Computed values

- Pca2_1 HfO$_{2}$:(Gd,Sc) with 6.25% Gd and 6.25% Sc on the cation sublattice and 3.12% charge-compensating V_O on the O sublattice, stress-free, one quasi-random Hf28Gd2Sc2O62 cell, single domain, axis 1 the long one and 3 along the polarization as counted from fluorite: PBEsol (remark: not checked against measurements) elastic modulus C11 358 GPa, elastic modulus C22 366 GPa, elastic modulus C33 374 GPa, elastic modulus C23 128 GPa, elastic modulus C13 119 GPa, elastic modulus C12 144 GPa
- the reaction Mo(C6H6)(CO)* → Mo(C6H6)* + CO* on Mo(110): harmonic transition-state theory on optB88-vdW//rev-vdW-DF2 (remark: the same calculation in rev-vdW-DF2 missed its lab check on barriers; close to its periodic image, so may depend on the cell's size; an earlier saddle may be higher) 200 °C forward rate constant, log10(k/s⁻¹) 6.9, 300 °C forward rate constant, log10(k/s⁻¹) 8.1, 400 °C forward rate constant, log10(k/s⁻¹) 8.9
- aqueous NbO(OH)2-ONbO(OH)2 + OH⁻ reaction (Nb–O cleavage, Nb2O5 cluster model), 1 M etchant, +3 explicit H2O, hydrolytic cleavage: LC-ωPBE-D3(BJ)/SMD//B3LYP-D4 (remark: this method missed its lab check; includes the metal's uptake of water; the metal may hold too few waters; forms with a further bridge, which can be much lower, were left out) reactant-complex free energy at 25 °C, referenced to the free reactants -73.6 kJ/mol, ΔG‡ (Nb–O cleavage, 25 °C, vs. separated reactants) -12.7 kJ/mol, G$_{rel}$ of the product complex (25 °C, reference: infinitely separated reactants) -16.9 kJ/mol
- face-centred cubic copper (111) with a thin melt-quenched Si$_{3}$N$_{4}$ cap layer, layer of 47 atoms per nm², mean of 2 samples, 89 Å² surface cell: r2SCAN + Boltzmann transport (remark: this method missed its lab check; a learned potential made the layer) complement of the specularity parameter, 1 - p (0 for specular scattering) 0.920, resistivity increase due to surface scattering times film thickness, per surface, for thick films 10.73 μΩ cm nm
- amorphous In-Zn oxide (In:Zn = 1:2), Zn atom (bonded to 4 O; 2.51 Å from the defect) at interstitial H (charge +1; as a hydroxyl; nearest metals Zn at 2.5 Å, Zn at 2.6 Å, In at 2.6 Å, In at 2.6 Å and Zn at 2.8 Å): r2SCAN (remark: not checked against measurements; a learned potential made the glass; without the cell's charged background, about 0.2 eV higher per unit of positive charge; with the core hole its sign may differ) Zn 1s binding energy shift in the initial-state approximation, relative to the Zn mean in the pristine film 0.18 eV, initial-state Zn 1s core-level shift (CLS) from the same atom's binding energy in the pristine structure 0.01 eV
- Al on the Hf sublattice paired with a missing O atom at the 180° ferroelectric domain wall on (010) in polar orthorhombic (Pca2₁) Hf$_{0.5}$Zr$_{0.5}$O$_{2}$, with the tetragonal pattern reversed and the polar layers in register, which is locally Pbca, cations ordered in planes that alternate along c, charge +1, defect at (0, 0, 0) and (-0.25, -0.25, -0.25) of the non-polar parent's cell, 3-fold O site, one defect per 53 Å² of wall, wall moving with oxygen crossing the cation plane: r2SCAN on r2SCAN+rVV10 geometries (remark: not checked against measurements) barrier to domain-wall motion in the defect-free reference, same wall area 0.774 eV
- alpha-Al2O3 in R-3c, P on Al's site, neutral, 1e20 defects/cm³, averaged over directions: HSE06 (partly with r2SCAN force constants) + T-matrix and Boltzmann transport (remark: the same calculation in r2SCAN missed its lab check) suppression of the phonon thermal conductivity at 300 K 19 %, 300 K thermal resistivity rise due to defects 6.3 m K/kW
- AlMe2Cl adsorbed on bare Co(0001), coverage 1.19 per nm², intact: r2SCAN+rVV10 (remark: partly dissociated, with a bond stretched by over 18%; at best metastable, as a reacted form is lower in r2SCAN+rVV10) E$_{def}$,surf 0.13 eV, adsorbate strain energy (distortion/interaction analysis) 3.37 eV, adsorbate-surface interaction energy E$_{int}$ at the adsorbed geometry -5.23 eV, non-local dispersion part of the adsorption energy -0.55 eV
- non-polar orthorhombic (Pbcn) HfO2 with Si on 6.25% of the cation sites, with the dopants filling adjacent cation planes in turn, normal to the polar phase's c axis, stress-free, Hf30Si2O64 cell: r2SCAN (remark: not checked against measurements) shortest cell edge in the pseudocubic setting 4.876 Å, b$_{pc}$ (a$_{pc}$ ≤ b$_{pc}$ ≤ c$_{pc}$) 5.156 Å, largest pseudocubic lattice parameter 5.694 Å
- interlayer of fluorine (3.3 atoms/nm²) sandwiched between the Al-terminated and Al$_{2}$-terminated (110) surfaces of θ-phase CuAl$_{2}$, listed from the bottom up, close-packed rows parallel: r2SCAN (remark: an idealized interface) minimum F-Al distance 1.78 Å, minimum F-Cu distance 3.25 Å
- β-Ga$_{2}$O$_{3}$, $\mathrm{Mg_{Ga}}$-$\mathrm{V_{O}}$ complex, charge 0, spin 1/2, on the O site with 3 Ga at a mean 1.91 Å and the Ga site with 6 O at a mean 2.00 Å, about C1 symmetry, nucleus: O with 4 Ga at 1.87 to 2.07 Å, 1.87 Å from the atom with the most spin: HSE06 (remark: this charge is never the stable one) smallest-magnitude principal value of the ¹⁷O hyperfine tensor -28.4 MHz, ¹⁷O principal hyperfine coupling constant (middle by magnitude) -28.7 MHz, ¹⁷O principal hyperfine coupling constant (largest in magnitude) -49.0 MHz, core correction A$_{1c}$ to the ¹⁷O Fermi-contact hyperfine coupling 4.97 MHz
- diamond-cubic Ge in Fd-3m, Cr on Ge's site, net spin 2 μB at charge 0 and 3 μB at charge -1: HISS (remark: may be a broken-symmetry spin state; the carrier changes its orbital on the way; such barriers missed their lab check, and real ones can be far lower) Marcus barrier for conduction-band electron capture by the 0 charge state 0.41 eV, E$_{b}$ (Marcus), hole capture, q = -1 0.19 eV